DFT results

K2CaCd2Te4 (C2/m, no. 12)
functional: r²SCAN
mean distance d_avg of the 10 nearest atoms from the K site: 3.829 Å